compound & space group & method & formation energy [eV atom⁻¹] \\
\hline
Cs2Zr11Al3Sb2 & I4/mmm & r2SCAN meta-GGA & -0.37 \\